Simulation summary

* cubic diamond (C), N-O pair (N_C–O_C), charge -1, atom: N with 3 C at 1.44 to 1.46 Å, part of the defect: PBEsol ΔSCF on r²SCAN geometries (remark: such values missed their lab check) N 1s core-level binding energy shift relative to substitutional N on the C site in charge state +1 -4.99 eV
* a-Al2O3 with F coverage of 7.2 nm⁻², surface Al atom (bonded to 2 F and O, and to 2 F of the adsorbate; level with the adsorbate-free surface's top heavy atom) beside reacted MoF6 (turned into F6MoO (with O from the slab, on Al)), coverage = 0.90/nm2: HSE06 ΔSCF on r²SCAN+rVV10 geometries (remark: its lab check passed, but had no case like this; one small patch, and a learned potential made the glass; the surface is metastable, as it has a lower form; its calibration, in a metal, may not carry over; other products may be lower) aluminum 2p3/2 ionisation energy referred to the adsorbate-free surface's vacuum level after calibration against a single measured line 81.84 eV
* perovskite SrTiO3 with 2 La for Sr and 2 Sc for Ti in 8 formula units, one quasi-random cell, stress-free, space group Cc, pseudocubic axes a ≤ b ≤ c, single domain at 0 K and fixed strain: DFT-PBEsol (remark: the same calculation in r2SCAN+rVV10 missed its lab check; the cell is polar, so this may be a frozen ferroelectric's response; its symmetry isn't settled; omits the quantum motion that keeps real SrTiO3 non-polar) ⟨ε_s⟩ 69.4, static κ along the a axis 67.8, static κ along the b axis 67.8, static relative permittivity along the c axis 72.5
* reaction IrCl(OH)(g) + e⁻ → Ir(OH)⁺(g) + Cl(g) + 2e⁻: B2GP-PLYP-D3(BJ)//ωB97X-D3(BJ) (remark: not checked against measurements) thermochemical onset at 0 K 12.68 eV
* the gas-phase protolysis ZnCl2 + N2H4 → Zn(NH2NH)Cl + HCl: collision-limit rate theory on PW6B95-D3(BJ)//ωB97X-D3(BJ) (remark: the same calculation in ωB97M-V missed its lab check on rates; no saddle was found, and the real rate may be far lower) upper bound on log10 k_HPL at 100 °C (k in cm³/molecule/s) -24.4, upper bound on log10 k_HPL at 200 °C (k in cm³/molecule/s) -21.0, upper bound on log10 k_HPL at 300 °C (k in cm³/molecule/s) -18.8, upper bound on log10 k_HPL at 400 °C (k in cm³/molecule/s) -17.2
* gas-phase ion-pair formation e⁻ + SiH(OEt)2 → Si(OEt)2⁺ + H⁻ + e⁻: PBE0-D3(BJ)//ωB97X-D3(BJ) (remark: not checked against measurements) thermochemical onset at 0 K 9.35 eV
* rutile SnO2, Mn_i diffusion, path: the lowest for long-range travel along one line, charge +3: DFT (r2SCAN) (remark: the supercell may bias an open shell's anisotropy; not checked against measurements) migration barrier at a hydrostatic volumetric strain of -1.5% 0.669 eV, migration barrier at a hydrostatic volumetric strain of +1.5% 0.603 eV, migration barrier E_m (ε_biaxial = -2%, (001) plane) 0.730 eV, migration barrier E_m (ε_biaxial = +2%, (001) plane) 0.535 eV, activation energy for migration in the most favorable orientation, uniaxially stressed along [100] to -1% strain 0.702 eV, activation energy for migration in the most favorable orientation, uniaxially stressed along [100] to +1% strain 0.682 eV
* In-Zn-O in the amorphous phase (In:Zn at. ratio 1:1), Zn atom (bonded to 3 O; to 4 O without the defect; 1.59 Å from the defect) at an O vacancy (charge 0; the missing O was bonded to 2 In and 2 Zn; nearest metals Zn at 1.6 Å, In at 2.0 Å, Zn at 2.1 Å, In at 2.3 Å and Zn at 3.4 Å): DFT (r2SCAN) (remark: such values missed their lab check; a learned potential made the glass; it may ionize in a larger cell) ⁶⁷Zn C_Q 19.4 MHz, quadrupolar asymmetry 0.21
* the reaction Rh(PF3)2* → Rh(PF3)* + PF3* on Al/Rh-terminated RhAl(110): r²SCAN+rVV10//rev-vdW-DF2 (remark: the same calculation in rev-vdW-DF2 missed its lab check; an earlier saddle may be higher) activation energy from the adsorbed reactant 0.59 eV
* gas-phase CoCl2⁺ production via e⁻ + CoCl2(OH) → CoCl2⁺ + OH + 2e⁻: CCSD(T)//ωB97X-D3(BJ) (remark: not checked against measurements) thermochemical onset at 0 K 12.64 eV
* a-SiO2 (4.1 OH/nm²), reaction [C4H9O3P]H* + MoOCl4 → [C4H9O3P]MoOCl3* + HCl at a full inhibitor layer of butylphosphonic acid (bound by BuPO3H2 + OH* → PC4H10O3* + H2O; 3.4 per nm²), 1.45 nm² surface unit cell: r²SCAN+rVV10 (remark: not checked against measurements; an unconfirmed saddle; one patch of a glass that a learned potential made; the slab has a lower form) E_TS relative to the separated reactants 0.26 eV, reaction barrier from the adsorbed state 1.13 eV
* gas-phase dissociative ionization e⁻ + BCl(OMe) → BCl + OCH3⁺ (rearranged) + 2 e⁻: r²SCAN-D4//ωB97X-D3(BJ) (remark: not checked against measurements) thermochemical onset at 0 K 11.76 eV
* LuNiBC in P4/nmm, r2SCAN structure: DFT (r2SCAN) (ρ₀λ)_a, constant mean free path 25.7 ×10⁻¹⁶ Ω m², resistivity–mean free path product for transport along c, constant-λ approximation 20.1 ×10⁻¹⁶ Ω m², resistivity × mean free path (constant MFP, based on direction-averaged conductivity) 23.5 ×10⁻¹⁶ Ω m²
* 3R-MoS2 in R3m, Ru in an interstitial position: DD-RSH-CAM (remark: a lower state may be missing; less sure for a partly filled d or f shell; a charge may not be stable; this method missed its lab check) E(-/2-) - E_VBM 1.18 eV, E_CBM - E(-/2-) 0.20 eV
* amorphous In-Ga-Zn oxide (In:Ga:Zn = 1:1:4), Zn atom (neighbours O at 1.92, 1.94 and 2.03 Å; nearest metal Zn at 2.84 Å; 1.9 Å from the defect) at an O vacancy (charge +1; the missing O was bonded to 4 Zn; nearest metals Zn at 1.9 Å, Zn at 2.1 Å, Zn at 2.3 Å, Zn at 3.1 Å and In at 3.5 Å): HSE06 on r²SCAN geometries (remark: not checked against measurements; a learned potential made the glass; the isotropic part lacks core polarization; this form is never the stable one in HSE06) a_iso(⁶⁷Zn) 175 MHz, principal value of A(⁶⁷Zn) with the smallest magnitude 166 MHz, intermediate-magnitude principal component of the zinc-67 hyperfine interaction 170 MHz, zinc-67 principal hyperfine parameter A of largest magnitude 190 MHz
* gas-phase reaction Ti(NHtBu)(OMe)3 → Ti(NH2)(OMe)3 + Me2C=CH2: PBE0-D3(BJ) (remark: not checked against measurements) reaction enthalpy ΔH_r at T = 298 K 78.5 kJ/mol, ΔS(298 K, 1 bar) for the reaction 187 J/(mol K)
* reaction Ir(acac)3* → Ir(CH3C(O)CC(CH3)O)(acac)2* + H* on Ir(111) precovered with 23.6 B per nm², 1.61 nm² cell, acac: acetylacetonate: r²SCAN+rVV10//rev-vdW-DF2 (remark: the same calculation in rev-vdW-DF2 missed its lab check on clean surfaces' barriers; the search may have missed a lower arrangement of the layer) activation energy from the adsorbed reactant 1.64 eV, E_TS relative to the gas-phase reactant -0.28 eV
* InGaZnO4 in the amorphous phase, O atom (neighbours Ga at 1.86 Å (which has 5 O), Zn at 1.97 Å (4 O), Zn at 2.14 Å (5 O), In at 2.20 Å (5 O)), defect-free, melt-quenched sample 6: LAK ΔSCF on r²SCAN geometries (remark: not checked against measurements; a learned potential made the glass) O 1s core-level binding energy shift relative to the O average in the defect-free film 0.05 eV
* amorphous InGaZnO_x (In/Ga/Zn molar ratio 4/2/3), O atom (bonded to 2 In and 2 Zn at 1.92 to 2.35 Å), defect-free, melt-quenched sample 4: LAK on r²SCAN geometries (remark: such values missed their lab check; a learned potential made the glass) NQCC C_Q for ¹⁷O 4.20 MHz
* bcc W(110) metal-to-metal contact with an interfacial layer of melt-quenched Ti2ON, ca. 10 Å thick, lowest total energy among 3 small samples, stack order bottom → top, close-packed rows aligned parallel: LDA + Landauer transport (remark: the same calculation in r2SCAN missed its lab check on sharp joins of pure metals; a learned potential made the glass; the film has reacted with the leads; its magnetic state is unsure) specific resistance for spin-up electrons 9.94 fΩ m², spin-resolved specific resistance (spin down) 9.94 fΩ m²
* bare (110) face of NiAl, full inhibitor layer of aniline (bound by aniline → C6H6N* + ½ H2), supercell area 0.92 nm², surface density 4.3 molecules per nm²: r²SCAN+rVV10 (remark: this method missed its lab check on layers' densities and losses) average reaction energy per molecule -0.62 eV, reaction energy for re-adsorption of the most weakly bound molecule -0.55 eV
* amorphous In-Ga oxide (In:Ga = 2:1), O atom (of a hydroxyl; neighbours In at 2.10 Å (which has 6 O), In at 2.17 Å (5 O); H at 0.966 Å; 0.97 Å from the defect) at interstitial H (charge -1; as a hydroxyl; nearest metals In at 2.4 Å, In at 2.5 Å, In at 2.6 Å, Ga at 2.8 Å and In at 3.1 Å): LAK on r²SCAN geometries (remark: such values missed their lab check; a learned potential made the glass; the structure isn't a minimum in HSE06; it may ionize in a larger cell; metals trap two of the electrons, and in HSE06 such forms are almost never as stable as charge +1) NQCC C_Q for ¹⁷O -6.70 MHz, quadrupolar asymmetry 0.48
* amorphous InGaZnO_x (In/Ga/Zn molar ratio 2/2/1), O atom (bonded to 1 In, 1 Ga and 1 Zn at 1.81 to 2.11 Å), defect-free, melt-quenched sample 1: LAK on r²SCAN geometries (remark: such values missed their lab check; a learned potential made the glass) NQCC C_Q for ¹⁷O 5.64 MHz
* HfBr4 adsorbed at the bare (001) face of β-Mo2N, intact molecule, surface coverage 0.69 nm^-2: r²SCAN+rVV10 (remark: the surface is metastable, as it has a lower form) E_def(surface) 0.58 eV, adsorbate deformation energy 2.95 eV, interaction energy of adsorbate and substrate frozen in their adsorbed geometries -7.88 eV, nonlocal correlation contribution to the adsorption energy (dispersion) -0.93 eV, zero-point energy change upon adsorption (ΔZPE) 0.02 eV, top harmonic vibrational wavenumber of the adsorbate 218 cm-1